DFT results

Q: What does HSE06 (partly with r²SCAN force constants) + T-matrix and Boltzmann transport give for a zirconium substitutional (ZrSi) in Si (neutral, Zr relaxed off the site, 1e20 defects/cm³) (remark: the same calculation in r2SCAN missed its lab check; from a small supercell, whose images affect the defect strongly)?
A: The reduction of the lattice thermal conductivity at 300 K is 63 % and the added thermal resistivity at 300 K is 9.8 m K/kW.

Q: What does r²SCAN ΔSCF on r²SCAN+rVV10 geometries give for a surface Ir atom (bonded to 9 Ir, and to Hf of the adsorbate; level with the adsorbate-free surface's top heavy atom; one of 3 alike) beside reacted HfI4 (split into HfI3 (on Ir) and I (on Ir)) on pristine Ir(111) (coverage 0.98 per nm²) (remark: its lab check passed, but had no case like this; other products may be lower)?
A: The core-level Ir 4f7/2 binding energy (from the Fermi level, calibrated to one measured line) is 60.33 eV, the core-level Ir 4f7/2 binding-energy shift (relative to the substrate's own line) is -0.48 eV, the initial-state part of the Ir 4f7/2 shift (relative to the substrate's own line) is -0.60 eV and the final-state (screening) part of the Ir 4f7/2 shift (relative to the substrate's own line) is 0.12 eV.

Q: What does B2GP-PLYP-D3(BJ)//ωB97X-D3(BJ) give for the gas-phase dissociative ionization e⁻ + AuMe(NH3) → Au(NH3) + CH3⁺ + 2 e⁻ (remark: not checked against measurements)?
A: The thermochemical threshold energy at 0 K is 13.14 eV.

Task: estimate the transition-state theory on rev-vdW-DF2//r²SCAN+rVV10 result for the reaction MoCl5 → MoCl4* + Cl* at a full inhibitor layer of bis(dimethylamino)dimethylsilane (bound by SiMe2(NMe2)2 → SiC4H12N* + C2H6N*; 1.3 per nm²) on bare W(110) (1.48 nm² cell, gas at 10 Pa) (remark: not checked against measurements; an unconfirmed saddle; the adsorbed precursor is ionized, so this holds only at about one per cell; the inhibitors move aside, over an unknown barrier; with estimated vibrations).
Answer: log10 of the net rate per site in s⁻¹, ignoring competing reactions (250 °C) 4.1, log10 of the net rate per site in s⁻¹, ignoring competing reactions (400 °C) 4.1 and log10 of the net rate per site in s⁻¹, ignoring competing reactions (550 °C) 4.0

Q: What does LC-ωPBE-D3(BJ)/SMD//B3LYP-D4 give for the aqueous cleavage of the Si-O bond of Si(OH)2-O in the ring Si(OH)2O(SiH2O)4 (a cluster model of SiO2) by water (helped by H3PO4) (3 further explicit waters, etchant at 1 mol/L, associative path) (remark: this method missed its lab check)?
A: The Gibbs energy barrier at 25 °C (largest rise from the reactants or any minimum reached first) is 83.3 kJ/mol and the log10 of the Eyring rate per bond in s⁻¹ (25 °C, 1 mol/L of etchant) is -1.8.

Task: estimate the rev-vdW-DF2 result for the reaction 3 Rh(CH2CHCH2)(CO)2(g) + 8 SiH2I2(g) → Rh3Si4(s) + 4 SiI4(g) + 3 CH3CHCH2(g) + 6 CO(g) + 13/2 H2(g) (remark: this method missed its lab check, putting depositions too far uphill).
Answer: electronic reaction energy -3.64 eV, reaction free energy with each gas at 1 bar (200 °C) -8.23 eV, reaction free energy with each gas at 1 bar (300 °C) -9.13 eV and reaction free energy with each gas at 1 bar (400 °C) -10.02 eV

Q: What does optB88-vdW//rev-vdW-DF2 give for H elimination from adsorbed cyclo[CH(CH2CH3)CH2CH2CH2CH2] to adsorbed cyclo[C(CH2CH3)CH2CH2CH2CH2] plus adsorbed H on the Si-terminated NiSi2(111) surface (remark: not checked against measurements)?
A: The reaction energy (each species adsorbed separately) is -0.22 eV.

Q: What does r²SCAN+SOC + Boltzmann transport with a constant mean free path give for Ni2Zr (space group Fd-3m, #227) (r2SCAN structure) (remark: not checked against measurements; the lattice has imaginary phonons at 295 K in one or more functionals)?
A: The transverse orbital magnetoresistance Δρ/ρ (averaged over three axes, with field times mean free path at 100 T nm) is 1.2 %, the transverse orbital magnetoresistance Δρ/ρ (averaged over three axes, with field times mean free path at 1000 T nm) is 43 %, the longitudinal orbital magnetoresistance Δρ/ρ (averaged over three axes, with field times mean free path at 100 T nm) is 0.61 % and the longitudinal orbital magnetoresistance Δρ/ρ (averaged over three axes, with field times mean free path at 1000 T nm) is 17 %.

Task: estimate the r²SCAN+rVV10 result for an isolated Pt adatom on 2 ML of pseudomorphic Pt on Ru(0001) (remark: the added element's arrangement is assumed).
Answer: distance to the nearest Pt atom (at the easiest hop's saddle) 2.50 Å, height above the clean surface's outermost atom (at the easiest hop's saddle) 1.97 Å, Bader charge (at the easiest hop's saddle) -0.01 e and magnitude of its Hirshfeld spin moment (at the easiest hop's saddle) 0.00 μB

Q: What does LAK with a full core hole on r²SCAN geometries give for an O atom (of a hydroxyl; neighbours Ga at 1.89 Å (which has 4 O), Ga at 1.99 Å (5 O); H at 0.985 Å; 0.98 Å from the defect) at interstitial H (charge +1; as a hydroxyl; nearest metals Ga at 2.4 Å, Ga at 2.5 Å, Ga at 2.8 Å, Ga at 3.3 Å and Ga at 3.3 Å) in amorphous Ga2O3 (remark: such values missed their lab check; a learned potential made the glass; includes a lasting rearrangement of the glass)?
A: The shift of the onset of the O K-edge absorption (relative to the same atom without the defect) is 1.95 eV and the shift of the centroid of the O K-edge absorption (relative to the same atom without the defect) is 0.85 eV.

Q: What does ωB97M-V/C-PCM//B3LYP-D4 give for the aqueous cleavage of the Ti-N bond of Ti(OH)3-NHTi(OH)3 (a cluster model of the oxidised surface of a nitride of Ti) by two HF (3 further explicit waters, etchant at 1 mol/L, its parts already together, a path on which the metal first binds the new group) (remark: this method missed its lab check; the change with temperature is unreliable; rough, as its top isn't a saddle; the metal has fewer neighbors than in many solids, so may react far more easily than its film; the metal may hold too few waters; ωB97M-V's barriers on metals are below measured ones; forms with a further bridge, which can be much lower, were left out)?
A: The log10 of the Eyring rate per bond in s⁻¹ (80 °C, 1 mol/L of preassociated etchant) is 7.1.

Task: estimate the transition-state theory on ωB97M-V//r²SCAN+rVV10 result for H2 adsorbed on a full inhibitor layer of HCOOH (bound by HCOOH + OH* → CHO2* + H2O; 4.1 per nm²) on a-SiO2 (4.1 OH/nm²) (1.45 nm² cell) (remark: r2SCAN+rVV10 missed its lab check on layers' densities and losses; one patch of a glass that a learned potential made; the slab has a lower form).
Answer: Arrhenius activation energy of molecular desorption (250 °C) 0.00 eV, log10 of the rate constant of molecular desorption in s⁻¹ (150 °C) 12.6, log10 of the rate constant of molecular desorption in s⁻¹ (250 °C) 12.7, log10 of the rate constant of molecular desorption in s⁻¹ (350 °C) 12.7 and log10 of the rate constant of molecular desorption in s⁻¹ (450 °C) 12.6

Q: What does PBE0-D3(BJ) give for gaseous CF2CCHCCF?
A: The shortest C-F distance is 1.270 Å, the longest C-F distance is 1.32 Å, the shortest C-C distance is 1.200 Å, the longest C-C distance is 1.42 Å and the C-H distance is 1.09 Å.

Q: What does transition-state theory on rev-vdW-DF2//r²SCAN+rVV10 give for the reaction N-H* + Ru(EtCp)2 → N-Ru(EtCp)* + EtCpH (Ru(EtCp)2 = bis(ethylcyclopentadienyl)ruthenium) at a full inhibitor layer of butylamine (bound by BuNH2 → C4H11N*; 1.7 per nm²) on a-Si3N4 surface bearing 4.3 NH2 groups and 4.3 NH groups per nm² (1.16 nm² cell, gas at 10 Pa) (remark: not checked against measurements; an unconfirmed saddle; its edge-sharing tetrahedra may be unusually reactive; one patch of a glass that a learned potential made; the slab has a lower form; with estimated vibrations)?
A: The Arrhenius activation energy of the reaction from the adsorbed state (250 °C) is 2.31 eV, the log10 of the rate constant of the reaction from the adsorbed state in s⁻¹ (250 °C) is -9.3, the log10 of the reverse rate constant in s⁻¹ (250 °C) is 9.2 and the log10 of the reaction probability per collision (250 °C) is -19.4.

Task: estimate the HSE06 on r²SCAN geometries result for a Ga atom (bonded to 4 O; 3.17 Å from the defect) at an O vacancy holding two H (charge +2; as one H on metal and a hydroxyl; the missing O was bonded to 2 In and 1 Ga; nearest metals Ga at 1.8 Å, In at 2.3 Å, In at 2.4 Å, Ga at 3.2 Å and In at 3.4 Å) in low-density amorphous InGaZnO4 (5.24 g/cm³) (remark: such values missed their lab check; a learned potential made the glass; the sign means little, as η is near 1).
Answer: quadrupole coupling C_Q of ⁷¹Ga 16.4 MHz

Q: What does rev-vdW-DF2//r²SCAN+rVV10 give for acetylacetone (enol) adsorbed on a-Ta2O5 (4.7 OH/nm²) (1.27 nm² cell) (remark: not checked against measurements; one patch of a glass that a learned potential made; the slab has a lower form)?
A: The molecular adsorption energy (negative if bound) is -1.17 eV.

Task: estimate the PBE0-D3(BJ)/SMD//B3LYP-D4 result for acid attack by aqueous H3O⁺ on the silicon nitride model cluster SiH(OH)2-NHSiH3 with hydrolysis of its Si–N bond (3 further explicit waters, etchant at 1 mol/L, associative path) (remark: this method missed its lab check; the vibrations don't confirm a saddle).
Answer: Gibbs energy of the first transition state relative to the separated reactants (Si-O forms, 25 °C) 41.8 kJ/mol

Q: What does DFT-r2SCAN give for an interstitial iron atom (Fe_i) in MgO?
A: The Bader charge of the Fe atom (defect charge +3) is 1.37 e, the Bader charge of the Fe atom (defect charge +2) is 1.01 e, the Bader charge of the Fe atom (defect charge +1) is 0.48 e and the Bader charge of the Fe atom (defect charge 0) is -0.13 e.

Q: What does ωB97X-D3(BJ) give for gaseous GeF(OH)⁻ (doublet, anion of: fluoro(hydroxo)germanium)?
A: The harmonic wavenumber (mode 1 of 6 in ascending order) is 179 cm-1, the harmonic wavenumber (mode 2 of 6 in ascending order) is 233 cm-1, the harmonic wavenumber (mode 3 of 6 in ascending order) is 492 cm-1, the harmonic wavenumber (mode 4 of 6 in ascending order) is 566 cm-1, the harmonic wavenumber (mode 5 of 6 in ascending order) is 849 cm-1 and the harmonic wavenumber (mode 6 of 6 in ascending order) is 3863 cm-1.

Q: What does transition-state theory on r²SCAN+rVV10 give for the reaction C6H9* + H2O → hexyne + OH* at a full inhibitor layer of 3-hexyne (bound by hexyne → C6H9* + ½ H2; 3.3 per nm²) on bare Mo(110) (1.54 nm² cell, gas at 10 Pa) (remark: this method missed its lab check on layers' densities and losses)?
A: The Arrhenius activation energy of the reaction from the adsorbed state (250 °C) is 0.41 eV, the log10 of the prefactor of the reaction from the adsorbed state in s⁻¹ (250 °C) is 13.2, the log10 of the rate constant of the reaction from the adsorbed state in s⁻¹ (250 °C) is 9.3, the log10 of the reverse rate constant in s⁻¹ (250 °C) is 4.2, the Arrhenius activation energy of desorption of the gaseous product (250 °C) is 2.19 eV and the log10 of the prefactor of desorption of the gaseous product in s⁻¹ (250 °C) is 20.0.

Task: estimate the detailed balance with unit sticking on rev-vdW-DF2 result for Rh(EtCp)(CO)2 adsorbed on Rh(111) (remark: this method missed its lab check on binding energies).
Answer: log10 of the desorption rate constant in s⁻¹ (200 °C) -16.7, log10 of the desorption rate constant in s⁻¹ (300 °C) -10.5 and log10 of the desorption rate constant in s⁻¹ (400 °C) -6.3

Task: estimate the LAK + Boltzmann transport with a constant mean free path result for GeNi2Sr (space group P63/mmc, #194) (r2SCAN structure) (remark: not checked against measurements).
Answer: transverse orbital magnetoresistance Δρ/ρ (averaged over three axes, with field times mean free path at 100 T nm) 0.80 %, transverse orbital magnetoresistance Δρ/ρ (averaged over three axes, with field times mean free path at 1000 T nm) 17 %, longitudinal orbital magnetoresistance Δρ/ρ (averaged over three axes, with field times mean free path at 100 T nm) 0.32 % and longitudinal orbital magnetoresistance Δρ/ρ (averaged over three axes, with field times mean free path at 1000 T nm) 3.0 %

Q: What does DFT-r2SCAN give for a suspended (100)-oriented film, 0.44 nm in thickness, of CoSi (space group P213, #198) (8 atomic layers, both faces Co/Si-terminated and cut 1.32 Å above the next Co/Si layer) (remark: magnetic here, unlike the bulk, perhaps spuriously; functionals differ widely on its moments)?
A: The density of states at the Fermi level is 0.211 states/(eV atom).

Task: estimate the PBEsol on HSE06 geometries result for a vacancy–yttrium defect pair (VO–YHf) in monoclinic HfO2 (charge 0, spin 1/2, on the O site with 3 Hf at a mean 2.08 Å, about C1 symmetry, nucleus: Y with 6 O at 2.14 to 2.29 Å, part of the defect, 4.03 Å from the atom with the most spin) (remark: hardly checked against measurements for such a metal; the isotropic part lacks core polarization).
Answer: isotropic ⁸⁹Y hyperfine coupling a -48.8 MHz and axial ⁸⁹Y hyperfine coupling b (A∥ = a + 2b) -4.59 MHz